Simulation summary

Q: What does LAK on r²SCAN geometries give for an O atom (bonded to 1 In, 1 Ga and 1 Zn; 3.69 Å from the defect) at an O vacancy holding one H (charge +1; as H on metal; the missing O was bonded to 1 In, 1 Ga and 2 Zn; nearest metals Ga at 1.9 Å, Zn at 2.0 Å, In at 2.1 Å, Zn at 2.6 Å and Ga at 3.5 Å) in InGaZnO₄ (amorphous, quench rate = 270 K/ps) (remark: such values missed their lab check; a learned potential made the glass)?
A: The nuclear quadrupole coupling constant C_Q of ¹⁷O is 4.75 MHz.